{"formula": "rhombohedral Li2MgZnN2", "sg": "R3m, No. 160", "xc": "PBEsol", "conduction-band effective mass [m_e]": 0.19}
{"formula": "orthorhombic Ca2HfOS3", "sg": "Immm, No. 71", "xc": "PBEsol", "volume per atom [A^3/atom]": 21}